Calculated properties

We ran r2SCAN with half a core hole on an O atom (neighbours Ga at 1.79 Å (which has 4 O), Zn at 1.99 Å (5 O), In at 2.17 Å (6 O); 3.92 Å from the defect) at an O vacancy (charge 0; the missing O was bonded to 2 In, 1 Ga and 1 Zn; nearest metals In at 1.7 Å, Ga at 1.8 Å, Zn at 2.2 Å, In at 2.4 Å and In at 3.4 Å) in amorphous mixed oxide of indium, gallium and zinc in the atomic proportions 3:2:1 (broadening width 1 eV, energies corrected to reproduce the experimental peak in ZnO) (remark: not checked against measurements; a learned potential made the glass) and found that its σ_peak (O K-edge absorption, 1st of 3 peaks) is 1.06 Mb, its O K-edge XANES peak height (absolute cross section, 2nd of 3 peaks) is 0.93 Mb and its oxygen K-edge X-ray absorption cross section at peak 3 of 3 is 0.85 Mb.

When an O atom (neighbours Ga at 1.87 Å (which has 5 O), Ga at 1.96 Å (5 O), Ga at 1.99 Å (5 O)) in amorphous oxide of In and Ga in the atomic ratio 1:5 (undefected host, quenched structure no. 4, broadening width 1 eV, energies corrected to reproduce the experimental peak in ZnO) is calculated with r2SCAN with half a core hole (remark: not checked against measurements; a learned potential made the glass), the σ_peak (O K-edge absorption, 1st of 3 peaks) is 1.36 Mb, the O K-edge XANES peak height (absolute cross section, 2nd of 3 peaks) is 1.09 Mb and the oxygen K-edge X-ray absorption cross section at peak 3 of 3 is 0.48 Mb.